chalcopyrite CdSnSb₂ was studied in optB88-vdW, where its ΔH_f equals -0.02 eV/atom.
Within AM05, Ge₂ZrSnO₆ in P4/mmm, No. 123 is found to have a ΔH_f of -1.55 eV/atom.
Within vdW-DF-cx, Ti₃ReS₅Se₃ in P3m1, No. 156 (remark: doubtful: it includes the strain energy of another functional's geometry) is found to have a ΔH_f of -0.98 eV/atom.
CoPtNi₂ in Pmmm, No. 47 was studied in SevenNet-0 (machine-learned potential), where its ΔH_f equals -0.02 eV/atom.